When scheelite-type ThGeO4 is calculated with r2SCAN, the lattice constant a is 5.152 Å, the cell length c is 11.55 Å, the density ρ is 7.990 g/cm3, the average nearest-neighbor distance ⟨dNN⟩ is 1.873 Å and the minimum interatomic distance is 1.769 Å. Experiment gives ThGeO4 (I41/a) a = 5.14, c = 11.54 Å (scheelite) and a density of 7.98 g/cm³ (scheelite (α), directly measured density).